First-principles data

We ran r2SCANh on calcium titanate-type magnesium aluminum oxide (uniaxial strain ε = -0.5% along [001]) and found that its calculated E_gap is 7.14 eV.